crystal & system & theory & remark & core-level In 3d5/2 binding-energy shift (relative to the substrate's own line) [eV] & initial-state part of the In 3d5/2 shift (relative to the substrate's own line) [eV] & final-state (screening) part of the In 3d5/2 shift (relative to the substrate's own line) [eV] \\
\hline
a-InGaZnO$_4$ functionalized with OH at 6.9 groups/nm² & In atom (bonded to 2 O of the surface) of intact adsorbed InCp, areal coverage of 0.86 per square nanometer & r2SCAN ΔSCF on r2SCAN+rVV10 geometries & its lab check passed, but had no case like this; one small patch, and a learned potential made the glass; the surface is metastable, as it has a lower form; partly dissociated, with a bond stretched by over 18% & 0.57 & 0.25 & 0.32 \\